* α-cristobalite SiO2(101) with 4.9 single silanols per nm², band of the antisymmetric deformation of CH3 bonded to C (12 modes per cell) at the reacting site after the step O-H* + Mo(NtBu)2(NMe2)2 → O-Mo(NtBu)2(NMe2)* + HNMe2, 1.6 nm² cell: rev-vdW-DF2 (remark: not checked against measurements; the product may have lower forms) IR band intensity per simulation cell (electric field along the surface normal) 14 km/mol